Computed values

ScVPt6 (space group P4/mmm) | r²SCAN | partial DOS of Sc 3d states at EF per eV and Sc atom 0.090 | partial DOS of V 3d states at EF per eV and V atom 0.76 | partial DOS of Pt 5d states at EF per eV and Pt atom 0.59